HSE06 predicts that MgB2C6 (F222) has a calculated electronic band gap of 0.00 eV. r²SCAN+U gives monoclinic Fe8O18Ti3 (C2/m, #12) a calculated electronic band gap of 2.36 eV.